DFT results

Formula; Space group; Case; Functional; Remark; Result
bare Mo(110); -; "reaction [C5H13O2Si]* + Ru(EtCp)2 → EtCp* + [C5H13O2Si]Ru(EtCp)* (Ru(EtCp)2 = bis(ethylcyclopentadienyl)ruthenium) at a full inhibitor layer of trimethoxy(propyl)silane (bound by Si(nPr)(OMe)3 → SiC5H13O2* + CH2O* + ½ H2; 2.0 per nm²), 1.54 nm² cell"; r²SCAN+rVV10; "not checked against measurements; from a constrained structure, not a true saddle"; "transition-state energy relative to the separated reactants 3.30 eV; activation energy Ea referenced to the adsorbed state 4.08 eV"
monoclinic HfO2; P21/c; In on Hf's site next to N on O's site, charge +4, at a 3-fold site of O, C1 symmetry, local vibrational mode: the 3rd highest of 3; r2SCAN meta-GGA; "its lab check passed, but had no case like this; the structure may be metastable in r2SCAN"; "ω_harm 892 1/cm; harmonic wavenumber after ¹⁴N → ¹⁵N isotopic substitution at the defect N atom 889 1/cm"
CH3CHCH* → CH3CCH* + H* on Ru(0001); -; -; harmonic transition-state theory on optB88-vdW//rev-vdW-DF2; the same calculation in rev-vdW-DF2 missed its lab check on barriers; "log10 of the rate constant of the forward reaction in s⁻¹ at 200 °C 9.4; log10 of the rate constant of the forward reaction in s⁻¹ at 300 °C 10.0; log10 of the rate constant of the forward reaction in s⁻¹ at 400 °C 10.5; log10 of the reverse rate constant in s⁻¹ at 300 °C, per site at unit coverages 5.1"
the gas-phase reaction AsH2(iBu) → AsH3 + Me2C=CH2; -; -; r²SCAN-D4//PBE0-D3(BJ); not checked against measurements; enthalpy change of the reaction at 298 K 74.4 kJ/mol
Σ83 (119)[1-10] symmetric tilt grain boundary in diamond-cubic C; -; -; r2SCAN meta-GGA; "not checked against measurements; a lower structure may exist; may not be converged"; ideal work of separation 7.04 J/m2
gas-phase reaction ReI5 → ReI4 + I; -; -; PBE0-D3(BJ); a ground state's spin is unsure; "DH_298 (bond dissociation enthalpy) 138.2 kJ/mol; entropy of reaction at 298 K and 1 bar 147 J/(mol K)"
low-density amorphous InGaZnO4 (5.24 g/cm³); -; "In atom (bonded to 6 O; to 5 O without the defect; 3.13 Å from the defect) at interstitial H (charge -1; as a hydroxyl; nearest metals Ga at 2.5 Å, In at 2.6 Å, In at 2.8 Å, In at 2.8 Å and In at 3.1 Å)"; r2SCAN meta-GGA; "not checked against measurements; a learned potential made the glass; metals trap two of the electrons, and in HSE06 such forms are almost never as stable as charge +1; without the cell's charged background, about 0.2 eV higher per unit of positive charge; with the core hole its sign may differ"; "initial-state contribution to the In 1s binding energy shift from the average over In atoms in the defect-free film 0.34 eV; initial-state In 1s core-level binding energy shift relative to the same atom in the defect-free structure 0.03 eV"
W(110) with a terrace Br density of 3.5 per nm²; -; etch step *WBr3 + *Br → WBr4(g) (the W is an adatom, and takes Br from the terrace), 1.13 nm² cell; r²SCAN+rVV10; "not checked against measurements; the initial surface has a lower form; the products lie above the transition state; the saddle covers only part of the step; the saddle may be that of another motion"; activation energy barrier 0.13 eV
gas-phase dissociation Sb(SiMe3)2 → Sb(SiMe3) + SiMe3; -; -; PBE0-D3(BJ)//ωB97X-D3(BJ); not checked against measurements; bond dissociation energy at 0 K 2.52 eV
isolated system of one neutral rhenium atom and one neutral lead atom; -; lowest electronic state found; scalar-relativistic r²SCAN; -; "HOMO energy at 1 Å -5.73 eV; HOMO energy at 1.1 Å -5.76 eV; HOMO energy at 1.2 Å -5.61 eV; HOMO energy at 1.3 Å -5.42 eV; HOMO energy at 1.4 Å -4.94 eV; HOMO energy at 1.5 Å -4.77 eV"
monoclinic ZrO2; P21/c; N on O's site, charge +2, spin 1/2, on the O site with 3 Zr at a mean 2.09 Å, about C1 symmetry, nucleus: N with 1 O at 1.38 Å and 2 Zr at 2.15 to 2.26 Å, part of the defect and with the most spin; HSE06 hybrid DFT; -; Np↑ − Np↓ in the atom's PAW sphere 0.517 electrons
NH2NH* → NHNH* + H* on Rh(211); -; -; harmonic transition-state theory on RPBE//rev-vdW-DF2; -; "log10 of the rate constant of the forward reaction in s⁻¹ at 200 °C 3.0; log10 of the rate constant of the forward reaction in s⁻¹ at 300 °C 4.8; log10 of the rate constant of the forward reaction in s⁻¹ at 400 °C 6.1; log10 of the reverse rate constant in s⁻¹ at 300 °C, per site at unit coverages 3.7"
a-Al2O3 with a surface OH coverage of 7.2 per nm²; -; inhibitor layer of trichloro(propyl)silane (bound by Si(nPr)Cl3 + H* → SiC3H7Cl2* + HCl), 1.11 nm² cell; rev-vdW-DF2//r²SCAN+rVV10; "r2SCAN+rVV10 missed its lab check on layers' densities and losses; one patch of a glass that a learned potential made; the slab has a lower form"; saturation packing density, limited by available sites or by a loss of over 0.8 eV in energy gain relative to the first molecule 2.7 molecules per nm²
P substituting for Al at the coincidence interface of Al3Sc(111) with Ta-terminated WC-type TaN(0001); -; one solute atom per 0.87 nm², matched at 1:4 surface cells, rotated by 0°, TaN strained by -1.6% and -1.6%; r2SCAN meta-GGA; "this method missed its lab check; an idealized interface, with no sites tried inside the TaN; the host has moments that may be an artifact; the conductor would break within itself first"; "Rice-Wang embrittlement energy per solute atom, signed negative for embrittlers and positive for cohesion enhancers, solute ending up on the TaN fracture surface -1.38 eV; ΔW_sep/A, solute on the TaN fracture surface -0.25 J/m2"
OH adsorbed on Si-terminated NiSi2(111); -; -; optB88-vdW//rev-vdW-DF2; the same calculation in rev-vdW-DF2 missed its lab check; ΔEf [H2O(g)/H2(g) reference] -1.21 eV
amorphous Si3N4 with surface densities of 4.3 NH2 and 4.3 NH per nm²; -; "reaction [C2H3O2]* + Ru(tmm)(CO)3 → [C2H3O2]Ru(tmm)(CO)2* + CO (Ru(tmm)(CO)3 = tricarbonyl(trimethylenemethane)ruthenium) at a full inhibitor layer of acetic acid (bound by AcOH + NH2* → C2H3O2* + NH3; 4.3 per nm²), less one molecule per cell,, 1.16 nm² cell"; optB88-vdW//r²SCAN+rVV10; "not checked against measurements; its edge-sharing tetrahedra may be unusually reactive; one patch of a glass that a learned potential made; the slab has a lower form"; "reaction energy to the adsorbed products, relative to the separated reactants 0.39 eV; overall energy change of reaction from isolated reactants to isolated products 0.76 eV"